Simulation summary

Formula, Space group, Case, Method, Surface formation energy [J/m²]
tetragonal CaIr₂Al₂, "I4/mmm, No. 139", (112) slab, r2SCAN, 1.53
hexagonal BaHfTe₂, "P6₃/mmc, No. 194", (10-12) slab, r²SCAN+rVV10, 0.39
cubic AcS, "Fm-3m, No. 225", (100) slab, r²SCAN+rVV10, 0.78
orthorhombic LaScO3, Pnma, (001) surface, r2SCAN, 1.31
orthorhombic Ca₅Pb₂O₈, "Immm, No. 71", (101) slab, r2SCAN, 0.91
rhombohedral ScTi₆Ru₇, "R-3, No. 148", (11-20) slab, r2SCAN, 2.80
orthorhombic Ta₃Ga₂Si₄, "Fddd, No. 70", (131) slab, r2SCAN, 1.81
monoclinic Mg₁₈Cd₅SnTe₂₄, "P2, No. 3", (30-1) slab, r2SCAN, 0.33